With PBEsol+SOC, we obtain for rhombohedral Sn3Ge7 (space group R3m) a density of states within about 0.2 eV of the Fermi level of 0.109 states/eV per atom.
With BEEF-vdW, we obtain for monoclinic CaPAs (space group P21/m) a volume of 22.6 Å³/atom.
Calculations on trigonal Cu2Mg2Ba3P4 (space group P-3m1) with LDA (remark: doubtful: the gap is so narrow that the bands may be crossed or inverted) yield a theoretical band gap of 0.07 eV.
Calculations on SrH2S2 (space group P-3m1) with r²SCAN+D4 yield a theoretical band gap of 3.90 eV.
With MS1, we obtain for rhombohedral Ga5P3AsSb (space group R3m) (remark: doubtful: it includes the strain energy of another functional's geometry) an energy of formation of -0.31 eV/atom.
With rev-vdW-DF2, we obtain for rhombohedral TlKO (space group R-3m) a mean electron mass of 0.30 m_e.
With OFR2, we obtain for triclinic InAu (space group P-1) (remark: doubtful: it includes the strain energy of another functional's geometry) an energy of formation of -0.22 eV/atom. Measurements on InAu (phase not stated) find a formation enthalpy of -10.8 kcal/mol (298.15 K).
With rMS-RPBEl, we obtain for SnPt2S2Te3Se (space group Cm) a theoretical band gap of 0.00 eV.